Crystal; Space group; Case; Theory; Remark; Result
the gas-phase dissociative electron attachment e⁻ + SiH2(SMe2) → SiH(SMe2)⁻ + H; -; -; PBE0-D3(BJ)//ωB97X-D3(BJ); not checked against measurements; thermochemical reaction threshold ΔE(0 K) 2.64 eV
strontium titanate (SrTiO3); Pm-3m, no. 221; cubic perovskite structure, in tension along [110], other stresses relaxed; DFT-r2SCAN; "in r2SCAN the structure is unstable, or nearly so, even before it's strained; run without spin, though a magnetic state lies lower at the highest stress"; "[001] lateral strain at a longitudinal tensile strain of 1% -0.2 %; [001] lateral strain at a longitudinal tensile strain of 2.5% -0.6 %; [001] lateral strain at a longitudinal tensile strain of 5% -1.1 %; [001] lateral strain at a longitudinal tensile strain of 7.5% -1.6 %; [001] lateral strain at a longitudinal tensile strain of 10% -2.1 %; [001] lateral strain at a longitudinal tensile strain of 12.5% -2.5 %"
monocation [Cu(C2H4NO2)(H2O)4]⁺ in water solution; -; "octahedral, doublet, ligand bound by 1 amine N and 1 carboxyl O; ligand, in any protonation state: glycinate"; ωB97M-V/SMD//B3LYP-D4 with no outer waters; -; "IAO charge on Cu 1.40 e; intrinsic atomic orbital charge on the glycinate ligand -0.66 e; mean net charge per inner-sphere water molecule in the intrinsic atomic orbital basis 0.06 e; intrinsic atomic orbital (IAO) charge of the most positive hydrogen 0.438 e; spin population on Cu 0.74"
Mo6SnS8 Chevrel phase; -; geometry optimized at the r²SCAN level; r²SCAN + spin-orbit coupling; -; "areal ballistic conductance for transport normal to the (0001) plane 0.244 ×10¹⁵ S/m²; areal ballistic conductance for transport normal to the (10-10) plane 0.209 ×10¹⁵ S/m²; areal ballistic conductance for transport normal to the (11-20) plane 0.206 ×10¹⁵ S/m²; areal ballistic conductance for transport normal to the (10-11) plane 0.230 ×10¹⁵ S/m²"
clean (0001) facet of Ru; -; reaction Ru(tmm)(CO)3 → Ru(tmm)(CO)2* + CO* (Ru(tmm)(CO)3 = tricarbonyl(trimethylenemethane)ruthenium), surface cell area 1.01 nm²; rev-vdW-DF2//r²SCAN+rVV10; not checked against measurements; annealed-surface reaction energy, separated reactants to adsorbed products -3.65 eV
2H-tungsten diselenide; -; point defect Sc_W; r²SCAN+rVV10 with HSE06 band edges; "less sure for a partly filled d or f shell; a charge may not be stable; this method missed its lab check"; "E(−2/−3) - E_VBM 1.42 eV; E_CBM - E(−2/−3) 0.09 eV"
Si(110), with one H on each top Si atom; -; etch step (*Si)(*SiH)2SiH + HF(g) + HF(g) → (*Si)(*SiH)2SiF + HF(g) + H2(g) (HF replacing H, with a second HF as the proton's relay), 1.25 nm² cell; r²SCAN+rVV10; -; lower limit for the imaginary reaction-coordinate frequency of the activated complex 930 cm^-1
a (001) superlattice of rutile TiO2 and ZrO2; -; 5 and 1 cation planes in turn, stress-free, space group Cmcm, the ideal rutile cell's axes a ≤ b; DFT-PBEsol; "not checked against measurements; the rutile cell can't hold a distortion that may lower it"; "cell length a 4.644 Å; lattice constant b 4.644 Å; lattice constant c 2.996 Å; formula unit volume Vfu 32.31 Å3; largest deviation of α, β or γ from 90° 0.8 deg"
trigonal barium disilicide; P-3m1, no. 164; geometry optimized at the r²SCAN level; DFT-PBEsol; -; "product of bulk resistivity and electron mean free path for current along a, with constant mean free path 22.4 ×10⁻¹⁶ Ω m²; (ρ₀λ)_c, constant mean free path 28.8 ×10⁻¹⁶ Ω m²; ρλ (constant λ, from direction-averaged σ) 24.2 ×10⁻¹⁶ Ω m²"
Si(100)-(2×1), with one OH and one H on each dimer, and every OH on the same side of the row versus amorphous HfO2 with 6.7 OH per nm²; -; initial uptake of MoO2Cl2 with no inhibitor, partial pressure of the precursor: 10 Pa; transition-state theory on optB88-vdW//r²SCAN+rVV10 (no better than guessing on published processes); "r2SCAN+rVV10 missed its lab check on sticking probabilities; first steps on ideal surfaces, not a film's selectivity; one patch of a glass that a learned potential made; this approach missed its lab check on selectivity"; "log10 of the uptake rate on hydroxylated Si over that on HfO2 (250 °C) -2.5; log10 of the uptake rate on hydroxylated Si over that on HfO2 (400 °C) -3.0; log10 of the uptake rate on hydroxylated Si over that on HfO2 (550 °C) -3.3"
dissociative electron capture by gaseous CoHCl to give CoCl⁻ and atomic hydrogen; -; -; PBE0-D3(BJ)//ωB97X-D3(BJ); not checked against measurements; thermochemical reaction threshold ΔE(0 K) 1.19 eV
Ar + Ba system (two neutral atoms in free space); -; lowest unrestricted SCF solution located; scalar-relativistic r²SCAN; -; "number of unpaired electrons (nα − nβ) at r = 0.25 Å 2; number of unpaired electrons (nα − nβ) at r = 0.35 Å 2; number of unpaired electrons (nα − nβ) at r = 0.45 Å 0.00; number of unpaired electrons (nα − nβ) at r = 0.5 Å 0.00; number of unpaired electrons (nα − nβ) at r = 0.6 Å 0.00; number of unpaired electrons (nα − nβ) at r = 0.7 Å 0.00"
splitting of surface-bound PO into adsorbed oxygen and phosphorus atoms on Al-terminated Al3Ta(110); -; -; harmonic transition-state theory on r²SCAN+rVV10//rev-vdW-DF2; "the same calculation in rev-vdW-DF2 missed its lab check on barriers; the saddle is mainly another motion than the bond's breaking"; "log10 of the rate constant of the forward reaction in s⁻¹ at 200 °C 10.6; log10 of the rate constant of the forward reaction in s⁻¹ at 300 °C 11.0; log10 of the rate constant of the forward reaction in s⁻¹ at 400 °C 11.2; lg(k_rev/s⁻¹) at 300 °C, site-normalised, unit coverages -2.4"
bare Ru(0001) vs. amorphous Si3N4 (4.3 nm⁻² NH2, 4.3 nm⁻² NH); -; "initial uptake of tricarbonyl(2,3-dimethylbutadiene)ruthenium after the inhibitor bis(dimethylamino)dimethylsilane (100 Pa; a layer with a one-molecule gap in each cell wherever it stays), partial pressure of the precursor: 10 Pa"; transition-state theory on r²SCAN+rVV10 (no better than guessing on published processes); "this method missed its lab check on sticking probabilities; first steps on ideal surfaces, not a film's selectivity; one patch of a glass that a learned potential made; the slab has a lower form; this approach missed its lab check on selectivity; uptake on Ru(0001) may be too high"; "log10 of the uptake selectivity for Ru(0001) over Si3N4 (ratio of rates) at 150 °C 17.0; log10 of the uptake selectivity for Ru(0001) over Si3N4 (ratio of rates) at 250 °C 14.6; log10 of the uptake selectivity for Ru(0001) over Si3N4 (ratio of rates) at 350 °C 12.9"
single Na atom on free-standing monolayer 1H-WS2 with a V_WS6 vacancy complex (one W and its six S neighbours missing); -; -; r²SCAN+rVV10; "this method missed its lab check; may not be converged; the empty opening is metastable"; "energy at the penetration transition state, referenced to the free atom -2.87 eV; ΔETS for passing through the sheet (ref. bulk Na) -1.74 eV; energy of the penetration transition state referenced to the adatom on the pristine sheet -1.83 eV"
amorphous HfO2 surface at a coverage of 6.7 OH per nm²; -; "surface Hf atom (bonded to 6 O, and to O of the adsorbate; 3.2 Å below the adsorbate-free surface's top heavy atom) beside intact adsorbed acetylacetone (enol), surface coverage 0.84 nm⁻²"; PBEsol ΔSCF on r²SCAN+rVV10 geometries; "its lab check passed, but had no case like this; one small patch, and a learned potential made the glass; its calibration, in a metal, may not carry over; less sure for a transition metal in a compound"; Hf 4f7/2 XPS binding energy referred to the vacuum level of the surface before adsorption and calibrated to a single measured peak 20.49 eV
Cu impurity at the bcc-Mo Σ13(510)[001] STGB; -; areal solute density 1/0.76 nm⁻²; DFT-PBEsol; the same calculation in r2SCAN missed its lab check; E_seg at the most favorable segregation site, relative to a substitutional site in bulk Mo (negative if bound) -0.93 eV
Si0.5Ge0.5(001)-(2×1) with H background coverage around the reaction site, fully strained to Si (−2.0%); -; reaction Ge2H6(g) → GeH3* + GeH3* (dissociative adsorption) at the two atoms of one dimer (bare Ge and bare Ge), 2.36 nm² supercell; RPBE//r²SCAN+rVV10; "r2SCAN+rVV10 missed its lab check on barriers; one random arrangement of the alloy; other bonds change too; the product isn't quite the equation's"; reverse barrier 1.03 eV
wurtzite Al0.67Sc0.33N(0001) capacitor with short-circuited Pt(111) electrodes; -; 8 cation planes thick, ordered alloy with zigzag chains of the rarer cation, fcc Pt strained to fit the film, abrupt single-domain model, with 1/3 N removed and 1/3 O added for each outermost cation at its top interface, polarized away from the top interface, planes counted from the interface that the polarization points away from; r²SCAN+rVV10; not checked against measurements; "average Bader charge of the cations in cation plane 1 2.25 e; average Bader charge of the cations in cation plane 2 2.23 e; average Bader charge of the cations in cation plane 3 2.22 e; average Bader charge of the cations in cation plane 4 2.23 e; average Bader charge of the cations in cation plane 5 2.23 e; average Bader charge of the cations in cation plane 6 2.23 e"
system of two uncharged Zn atoms in free space; -; lowest state found, referenced to the free atoms; scalar-relativistic Hartree-Fock; not checked against measurements; "interatomic potential at 0.6 Å 773.8 eV; interatomic potential at 0.7 Å 456.3 eV; interatomic potential at 0.8 Å 271.7 eV; interatomic potential at 0.9 Å 168.0 eV; interatomic potential at 1 Å 103.5 eV; interatomic potential at 1.1 Å 63.64 eV"
IGZO (InGaZnO4); P2/m, no. 10; point defect Zn_In, with an ordered cation distribution, In sublattice site surrounded by 6 O at 2.19 Å on average, net spin moment 2 μB when the charge is +1 and 1 μB when it is 0; HISS; such values missed their lab check; reorganization energy in charge state 0, from the optimized geometry of charge state +1 1.65 eV
t-phase HfO2 (P42/nmc) with 3.12% Mg (cation-site basis) and 1.56% compensating O vacancies (O-site basis); -; +1% biaxial strain relative to the polar phase's (001) plane, lowest-energy orientation for this phase, one Hf31MgO63 SQS cell; DFT-r2SCAN; "the same calculation in r2SCAN+rVV10 missed its lab check; the tetragonal cell is distorted, and is tetragonal only on average"; "direction-averaged clamped-strain static permittivity 28.7; static εzz at fixed strain, z along the film normal and the fourfold axis normal to z 32.5; smallest eigenvalue of the static εr tensor at zero strain change 20.0; middle principal static relative permittivity at fixed strain 30.6; largest principal static relative permittivity ε^S 35.6"
Li + Ni system (two neutral atoms in free space); -; lowest electronic state found, head-on collision, vs. center-of-mass energy; scalar-relativistic MP2; not checked against measurements; "r_min at 1 eV 1.463 Å; r_min at 30 eV 0.817 Å; r_min at 100 eV 0.605 Å; r_min at 300 eV 0.4173 Å; r_min at 1000 eV 0.2612 Å; r_min at 3000 eV 0.1532 Å"
decomposition CH2CC* → CHCC* + H* over Si-terminated PtSi(011), indexed with b < a < c; -; -; r²SCAN+rVV10//rev-vdW-DF2; not checked against measurements; surface reaction energy ΔE, each adsorbate in its own cell 0.73 eV
Si-Si bond oxidation by HOCl in water (silicon cluster model Si(SiH3)2(OH)-SiH3); -; concerted oxidation with 3 additional explicit waters, etchant concentration 1 mol L⁻¹; ωB97M-V/SMD//B3LYP-D4; this method missed its lab check; "gas-phase electronic contribution to the activation free energy at 25 °C 67.3 kJ mol⁻¹; solvation part of ΔG_act (continuum model, T = 25 °C) -42.7 kJ mol⁻¹; ZPE part of the Gibbs barrier (25 °C) -3.6 kJ mol⁻¹; thermal correction to ΔH‡ at 25 °C (ZPE not included) -1.5 kJ mol⁻¹; −TΔ‡S (25 °C) 56.7 kJ mol⁻¹"
Si–H bond cleavage in Si(OH)2F-H by HF2⁻ in aqueous solution; -; microsolvated by 3 extra waters, 1 mol/L etchant, associative route; LC-ωPBE-D3(BJ)/SMD//B3LYP-D4; this method missed its lab check; "Δ‡G at 25 °C (greatest increase from the reactants or any preceding local minimum) 63.9 kJ mol⁻¹; log₁₀(k_TST/s⁻¹) per bond (25 °C, [etchant] = 1 M) 1.6"
isolated slab of 7 cation layers cleaved from bulk Fm-3m fluorite CeO2 parallel to (100); -; no adsorbates; one-shot HSE06 on r²SCAN+rVV10 orbitals and geometries; not checked against measurements; "E_surf (mean of both faces) 1.52 J m⁻²; energy relative to the bulk cubic (fluorite, Fm-3m) phase 398.2 meV per cation"
2-atom W cluster on the bare InP(110) surface; -; lowest-energy configuration found, surface reaction allowed; DFT-PBEsol; "the same calculation in r2SCAN+rVV10 missed its lab check; an atom lies within the surface; it reacts with the surface, and a lower structure may well be missing"; "binding energy per atom relative to isolated adatoms (positive = bound) 0.47 eV; E_form per atom (vs. bulk metal) 2.36 eV; Eb/n relative to isolated gas-phase atoms (positive = bound) 6.78 eV"
the gas-phase oxidative addition Ir(C2H4)Cp + CH3CH2I → Ir(C2H4)(C2H5)CpI; -; -; r²SCAN-D4//ωB97X-D3(BJ); "the same calculation in ωB97M-V missed its lab check on activation energies; backside and radical paths weren't searched"; activation enthalpy at 298 K relative to the separated reactants on the singlet surface -5.2 kJ mol⁻¹
a-SiCN:H (21 at.% H, Si46N32C26H28); -; reaction Si-H + NH3 → Si-NH2 + H2 of one molecule with one Si-H bond, at one 1.49 Å Si–H bond selected for a low transition-state energy, attacked Si coordinated by 1 H and 3 N, leaving H by 1 Si; PBE0-D3(BJ) on r²SCAN+rVV10 geometries; "the glass is a bond-switching model; this glass's gap and easiest reactions may be those of defects; the highest of 2 saddles"; calculated Γ-point band gap of the cell at the transition state 3.12 eV
hexagonal gallium nitride; -; point defect Na_Ga, charge -1, spin 1/2, about Cs symmetry, nucleus: Ga with 4 N at 1.94 to 1.96 Å, 3.44 Å from the atom with the most spin, mean of 2 alike; PBEsol on HSE06 geometries; the isotropic part lacks core polarization; "⁶⁹Ga isotropic hyperfine coupling -6.72 MHz; ⁶⁹Ga anisotropic hyperfine parameter b (A∥ = a + 2b) 0.28 MHz"
F + Br system (two neutral atoms in free space); -; lowest state found, referenced to the free atoms; scalar-relativistic PBE0; not checked against measurements; "interatomic potential at 1 Å 40.60 eV; interatomic potential at 1.1 Å 21.73 eV; interatomic potential at 1.2 Å 10.75 eV; interatomic potential at 1.3 Å 4.388 eV; interatomic potential at 1.4 Å 0.756 eV; interatomic potential at 1.5 Å -1.236 eV"